Calculated properties

When rhombohedral Sc3InBN5 (space group R3m, #160) is calculated with DFT (PBE), the formation energy is -0.69 eV per atom. We ran DFT (PBEsol) on Ag2NiSn (space group Fm-3m) (remark: doubtful: it includes the strain energy of another functional's geometry) and found that its formation energy is 0.16 eV per atom. We ran r²SCAN+rVV10 on CdI2-type PtSe2 (remark: doubtful: it includes the strain energy of another functional's geometry) and found that its formation energy is -0.44 eV per atom. When monoclinic Fe2NiO3 (space group C2/m, #12) is calculated with PBE+U, the formation energy is -1.39 eV per atom. When tetragonal KBiF6 (space group P4_2/mcm, #132) is calculated with DFT (PBE) (remark: doubtful: it includes the strain energy of another functional's geometry), the formation energy is -2.19 eV per atom. We ran optB88-vdW on monoclinic BiSbSeTe2 (space group Cm, #8) (remark: doubtful: it includes the strain energy of another functional's geometry) and found that its formation energy is -0.20 eV per atom. When orthorhombic AuCoSn2 (space group Imm2, #44) is calculated with PET-OMat-S (machine-learned potential), the formation energy is -0.10 eV per atom. When trigonal Cu2InAlO4 (space group P-3m1, #164) is calculated with SevenNet-0+D3(BJ) (machine-learned potential), the formation energy is -1.55 eV per atom.